First-principles data

SbO2F (space group No. 9) / DFT-r2SCAN / Sb root mean square displacement (1D RMSD) at 0 K: 0.029 Å / O root mean square displacement (1D RMSD) at 0 K: 0.057 Å / F root mean square displacement (1D RMSD) at 0 K: 0.059 Å
Ga5P3Te3 (space group No. 25) / r2SCAN+rVV10 / Ga root mean square displacement (1D RMSD) at 0 K: 0.044 Å / P root mean square displacement (1D RMSD) at 0 K: 0.048 Å / Te root mean square displacement (1D RMSD) at 0 K: 0.040 Å